Computed values

When a C atom occupying an O lattice site (C_O) in rutile germanium oxide (1 × 10²⁰ cm⁻³ defects in the -1 charge state, 1 unpaired electron each, at 300 K in the relaxation time approximation, excluding scattering by free carriers) is calculated with HSE06 (partly with r2SCAN force constants) + T-matrix and Boltzmann transport (remark: the same calculation in r2SCAN missed its lab check on dopants that give free carriers; the defect's scattering is probably a little low; leaves out scattering by the defect's spin or reorientation), the phonon frequency (below which 50% of the heat is carried) is 3.9 THz and the phonon mean free path (below which 50% of the heat is carried) is 73 nm. We ran PBEsol (partly with r2SCAN force constants) + T-matrix and Boltzmann transport on a C atom occupying an O lattice site (C_O) in monoclinic zirconium oxide (single-mode relaxation-time approximation at 300 K, 1×10²⁰ defects per cm³ of charge -2 on 3-coordinated O sites, excluding scattering by free carriers) (remark: the same calculation in r2SCAN missed its lab check on dopants that give free carriers; the defect's scattering is probably a little low; the host's anharmonic force constants fit less well than usual) and found that its phonon frequency (below which 50% of the heat is carried) is 2.7 THz and its phonon mean free path (below which 50% of the heat is carried) is 25 nm. When an interstitial Co atom (Co_i) in cubic boron arsenide (space group F-43m, cubic) (within the relaxation time approximation at 300 K, 1 × 10^20 defects per cm^3, each with charge +1 and 2 unpaired electrons, no scattering by free carriers) is calculated with PBEsol (partly with r2SCAN force constants) + T-matrix and Boltzmann transport (remark: the same calculation in r2SCAN missed its lab check on dopants that give free carriers; leaves out scattering by the defect's spin or reorientation; from a small supercell, whose images affect the defect strongly), the phonon frequency (below which 50% of the heat is carried) is 2.5 THz and the phonon mean free path (below which 50% of the heat is carried) is 480 nm. When Pt on Ga's site in wurtzite GaN (space group P63mc) (charge -1, 2 unpaired electrons, no free-carrier scattering, 1e20 defects/cm³, 300 K, relaxation-time approximation) is calculated with PBEsol (partly with r2SCAN force constants) + T-matrix and Boltzmann transport (remark: the same calculation in r2SCAN missed its lab check on dopants that give free carriers; the defect's scattering is probably a little low; leaves out scattering by the defect's spin or reorientation), the phonon frequency (below which 50% of the heat is carried) is 4.4 THz and the phonon mean free path (below which 50% of the heat is carried) is 90 nm.